Simulation summary

francium bismuth antimonide Fr9Bi2Sb [Immm] / HSE06 / volume: 54.8 Å3/atom